First-principles data

compound & space group & system & theory & result \\
\hline
orthorhombic Mg$_2$MoSe$_5$ & No. 63 & P = 15 GPa & DFT-LDA & theoretical bandgap 0.00 eV \\
tetragonal VRu$_3$ & No. 139 & - & r²SCAN & formation energy per atom -0.07 eV per atom \\
VSn2S2Se4 & C2/m & - & rev-vdW-DF2 & density of states within about 0.2 eV of the Fermi energy 0.484 states/eV per atom; spin polarization around the Fermi energy 50.22 %; max. atomic spin moment m$_s$ 0.812 Bohr magnetons \\
tetragonal SrGa$_6$ & No. 123 & - & GGA-PBEsol & formation energy per atom -0.28 eV per atom \\
triclinic C$_8$H$_{14}$O$_4$ & No. 1 & (010)-plane biaxial strain: +1%, cell clamped out of plane & rVV10 & E(ε) − E(0) 0.200 meV per atom; average in-plane stress (σ$_{xx}$ + σ$_{yy}$)/2 (tensile > 0) 0.393 GPa \\
monoclinic ordered Sn$_{0.375}$Ge$_{0.625}$Te & No. 8 & - & HSE & theoretical bandgap 0.29 eV \\
rhombohedral ordered Sc$_{0.2}$In$_{0.4}$Ga$_{0.4}$N & No. 160 & - & GGA-PBEsol & atomic volume 13.6 Å³/atom \\
FeZnPb2O6 & R3 & +1.5% uniaxial strain along [0001] & HSE & theoretical bandgap 0.00 eV \\